Compound  Space group  Case  Functional  Remark  Result
4H-silicon carbide  -  complex formed by a substitutional Ga impurity at the Si site and an O interstitial, in its lowest form at each charge  HSE  the pair may not be bound; not checked against measurements  (-1/0) defect level above the top of the valence band 1.54 eV; ∂(ε(0/-1) − E_VBM)/∂P 1 meV/GPa; linear pressure coefficient of E_CBM − ε(0/-1) 2 meV/GPa
ordered Hf0.5Zr0.5O2  P-1  Pd interstitial, an ordered alloy  DD-RSH-CAM  a lower state may be missing; less sure for a partly filled d or f shell; a charge may not be stable; the carriers may be the host's own; this method missed its lab check  (-3/-2) defect level above the top of the valence band 6.25 eV; (-3/-2) defect level below the bottom of the conduction band 0.28 eV
silicon-I  -  complex formed by Zn on a lattice site and a F interstitial, in its lowest form at each charge  HSE  -  (-1/0) defect level above the top of the valence band 0.45 eV; ∂(ε(0/-1) − E_VBM)/∂P 0 meV/GPa; linear pressure coefficient of E_CBM − ε(0/-1) -18 meV/GPa
Al7BN8  Cm  Ag interstitial, an ordered alloy  r2SCAN with HSE06 band edges  a lower state may be missing; less sure for a partly filled d or f shell; the host's gap may be too narrow  (+1/+2) defect level above the top of the valence band 0.41 eV; (+1/+2) defect level below the bottom of the conduction band 4.68 eV; (0/+1) defect level above the top of the valence band 3.63 eV; (0/+1) defect level below the bottom of the conduction band 1.46 eV; (-1/0) defect level above the top of the valence band 4.20 eV; (-1/0) defect level below the bottom of the conduction band 0.89 eV
free-standing 2H-WS2 monolayer with P at the W site  -  -  HSE  such values missed their lab check  (0/+1) defect level above the top of the valence band 0.22 eV; (0/+1) defect level below the bottom of the conduction band 2.14 eV; ε(+1/0) vs. vacuum -5.89 eV; (-1/0) defect level above the top of the valence band 1.19 eV; (-1/0) defect level below the bottom of the conduction band 1.17 eV; ε(0/-1) vs. vacuum -4.92 eV
AlSb  F-43m  Sr on Al's site  HSE  not converged with the cell's size; spin-orbit coupling matters here, and is left out; a charge may not be stable; not checked against measurements  (0/+1) defect level above the top of the valence band 0.05 eV; (0/+1) defect level below the bottom of the conduction band 1.71 eV
monoclinic hafnia  -  complex formed by a substitutional F impurity at the O site and a substitutional La impurity at the Hf site, in its lowest form at each charge  r²SCAN  its two charges lie on unlike sites or axes; one charge would lose its carrier to a band; not checked against measurements  (-2/0) defect level above the top of the valence band 4.73 eV; ∂(ε(0/-2) − E_VBM)/∂P 7 meV/GPa; linear pressure coefficient of E_CBM − ε(0/-2) -2 meV/GPa
zircon (ZrSiO4)  -  substitutional Ba impurity at the Si site  HSE  the host's gap may be too narrow  (+1/+3) defect level above the top of the valence band 1.03 eV; (+1/+3) defect level below the bottom of the conduction band 5.43 eV; (0/+1) defect level above the top of the valence band 1.46 eV; (0/+1) defect level below the bottom of the conduction band 5.00 eV; (-2/0) defect level above the top of the valence band 2.97 eV; (-2/0) defect level below the bottom of the conduction band 3.48 eV
rock-salt magnesia  -  substitutional Re impurity at the Mg site, net spin 3 μB at charge +2 and 2 μB at charge +1  HSE  -  (+1/+2) defect level above the top of the valence band 3.63 eV; (+1/+2) defect level below the bottom of the conduction band 2.91 eV
ordered Mg0.125Zn0.875Se  F-43m  substitutional P impurity at the Mg site, an ordered alloy  r2SCAN with HSE06 band edges  a charge may not be stable; the host's gap may be too narrow  (+1/+2) defect level above the top of the valence band 0.53 eV; (+1/+2) defect level below the bottom of the conduction band 1.97 eV
α-Al2O3  R-3c  F on O's site, net spin 0 μB at charge +1 and 1 μB at charge 0  DD-r2SCAN  one charge is never the lowest (negative U)  (0/+1) defect level above the top of the valence band 9.21 eV; (0/+1) defect level below the bottom of the conduction band 0.94 eV
N_O defect in a-Ga-Zn-O (Ga/Zn = 1/1)  -  at an O site originally bonded to Ga at 1.86 Å, Ga at 1.87 Å, Zn at 1.93 Å  HSE  a learned potential made the glass; not checked against measurements, and a related check on crystals missed; one site in one model  (-1/+1) defect level above the top of the valence band 1.45 eV
Mg on W's site in free-standing monolayer 2H-WSe2  -  -  HSE  a charge is only barely stable; such values missed their lab check  (0/+1) defect level above the top of the valence band 0.10 eV; (0/+1) defect level below the bottom of the conduction band 1.97 eV; ε(+1/0) vs. vacuum -5.37 eV
YAG (yttrium aluminum garnet)  Ia-3d  substitutional Pd impurity at the Y site  DD-RSH-CAM  less sure for a partly filled d or f shell; the carriers may be the host's own; a charge may not be stable; the host's gap may be too wide  (+1/+2) defect level above the top of the valence band 1.54 eV; (+1/+2) defect level below the bottom of the conduction band 6.54 eV; (-3/-2) defect level above the top of the valence band 7.31 eV; (-3/-2) defect level below the bottom of the conduction band 0.77 eV
ordered Mg0.5Zn0.5Se  P-4m2  substitutional Ti impurity at the Mg site, an ordered alloy  DD-RSH-CAM  less sure for a partly filled d or f shell; this method missed its lab check  (+1/+2) defect level above the top of the valence band 0.49 eV; (+1/+2) defect level below the bottom of the conduction band 3.27 eV; (0/+1) defect level above the top of the valence band 1.98 eV; (0/+1) defect level below the bottom of the conduction band 1.77 eV
cubic yttria  Ia-3  missing Y atom, on the Y site with 6 O neighbours at a mean 2.28 Å, net spin 0 μB at charge -1 and 1 μB at charge -2, in a metastable form at charge -2  DD-r2SCAN  one charge is never the lowest (negative U)  (-2/-1) defect level above the top of the valence band 2.32 eV; (-2/-1) defect level below the bottom of the conduction band 4.50 eV